1. PtSeS on Mo0.5W0.5Se2: r²SCAN+rVV10 interface binding energy 16.3 meV Å⁻², d_interlayer 3.41 Å, interface dipole barrier 0.145 eV
2. ZrS₂/PtSSe bilayer: r²SCAN+rVV10 interface binding energy 14.6 meV Å⁻², d_interlayer 3.37 Å, interface dipole barrier 0.119 eV
3. HfS2 on MoTeS: r²SCAN+rVV10 interface binding energy 15.6 meV Å⁻², d_interlayer 3.32 Å, interface dipole barrier -0.00575 eV
4. PdSe₂/MoSe₂ bilayer: r²SCAN+rVV10 interface binding energy 16.1 meV Å⁻², d_interlayer 3.35 Å, interface dipole barrier 0.0290 eV